Simulation summary

According to r2SCAN+D3(BJ)+SOC, tetragonal GaInSb2 [P-4m2] (sheared by +3.6% between the [110] and [001] axes) has an energy relative to the unstrained structure of 4.127 meV atom⁻¹ and a shearing stress (τ) of 1.194 GPa.

At the r²SCAN level, anatase-type zirconia ((110) in-plane biaxial strain of -1.2%) shows an energy relative to the unstrained structure of 2.469 meV atom⁻¹ and a ⟨σ∥⟩ (tension positive) of -2.153 GPa.

According to CHGNet 0.3.0 (machine-learned potential), rhombohedral O2PbV [R-3m] (uniaxial strain ε = +1% along [1-100]) has an energy relative to the unstrained structure of -0.360 meV atom⁻¹ and a longitudinal stress in uniaxial tension (+) or compression (−) of -0.087 GPa.

According to SCAN, MgTl2SiSe4 [I-42m] (+2% biaxial strain in the (001) plane, other dimensions held) has an energy relative to the unstrained structure of 3.851 meV atom⁻¹ and a ⟨σ∥⟩ (tension positive) of 1.145 GPa.

At the PET-OMAD-S (machine-learned potential) level, V [Im-3m] (+0.75% uniaxial strain along [111]) shows an energy relative to the unstrained structure of -0.031 meV atom⁻¹ and a longitudinal stress in uniaxial tension (+) or compression (−) of -0.113 GPa.

At the MACE-MPA-0 (machine-learned potential) level, rhombohedral CrInO2 [R-3m] ((11-20) in-plane biaxial strain of +1.5%) shows an energy relative to the unstrained structure of 5.572 meV atom⁻¹ and a ⟨σ∥⟩ (tension positive) of 4.211 GPa.

According to SevenNet-0 (machine-learned potential), CsRb3K2As2 [P3m1] (+2% uniaxial strain along [0001]) has an energy relative to the unstrained structure of 0.656 meV atom⁻¹ and a longitudinal stress in uniaxial tension (+) or compression (−) of 0.229 GPa.

According to r2SCAN+D3(BJ)-ATM, tetragonal AsB2N [P-4m2] (+1.5% biaxial (001) strain at constant perpendicular cell length) has an energy relative to the unstrained structure of 6.457 meV atom⁻¹ and a ⟨σ∥⟩ (tension positive) of 7.028 GPa.

At the r²SCAN level, rhombohedral Hg5Se2Te3 [R3m] (uniaxial strain ε = +1.5% along [1-100]) shows an energy relative to the unstrained structure of 0.782 meV atom⁻¹ and a longitudinal stress in uniaxial tension (+) or compression (−) of 0.548 GPa.

According to GFN1-xTB (tight binding), WSSe [R3m] (+1.5% biaxial strain in the (0001) plane, other dimensions held) (remark: doubtful: it relaxed to a cell whose proportions differ from the given one's by over 8%) has an energy relative to the unstrained structure of 5.498 meV atom⁻¹ and a ⟨σ∥⟩ (tension positive) of 3.252 GPa.

At the PET-MAD-S 1.6+D3(BJ) (machine-learned potential) level, tetragonal Ba4Se3Te [I4/mmm] (uniaxial strain ε = -0.5% along [110]) shows an energy relative to the unstrained structure of 0.117 meV atom⁻¹ and a longitudinal stress in uniaxial tension (+) or compression (−) of -0.229 GPa.

According to GFN1-xTB (tight binding), tetragonal beryllium selenide [P42/mnm] (uniaxial strain ε = -1% along [001]) has an energy relative to the unstrained structure of 0.978 meV atom⁻¹ and a longitudinal stress in uniaxial tension (+) or compression (−) of -1.780 GPa.